First-principles data

* Zn2SSe in Pmn21: GW (G0W0 from r²SCAN) calculated band gap 2.96 eV